DFT results

an O vacancy with 2 added H atoms near the amorphous Al2O3/bixbyite In2O3(001) interface (z = 0.1 Å into amorphous Al2O3, with z = 0 at interface 1) was studied in HISS (remark: one site in one model; one charge is only metastable; the passivant doesn't stay bonded at the defect; the defect moves or rebonds away from this site; includes a wider rearrangement of the stack; an unsure charge correction; its depth differs with its charge; the same calculation in HSE06 missed its lab check), where its +4/+2 thermodynamic transition level with respect to the VBM of bixbyite In2O3 equals 3.56 eV.